Calculated properties

ωB97X-D3(BJ) predicts that the transition state of the gas-phase reaction Ru(C2H5)Cp(CO)2 + Si(NH2)4 → Ru(C2H5)(NH2)(CO)2 + Si(NH2)3(cyclo[CHCHCHCHCH]) (singlet path, step 1 of 2; second reactant: a molecular model of an amino group; surface modeled: silicon nitride) (remark: another of the model's groups binds in the highest saddle, which may lie too low) has a ruthenium–carbon distance for the bond that the reaction cleaves of 2.44 Å, a Mayer bond order of the reaction's scissile Ru–C bond of 0.61, a silicon–nitrogen distance for the bond that the reaction cleaves of 1.90 Å, a Mayer bond order of the reaction's scissile Si–N bond of 0.84, a Ru–N separation for the bond created by the reaction of 2.11 Å and a Mayer bond index of the Ru-N bond that the reaction creates of 0.50.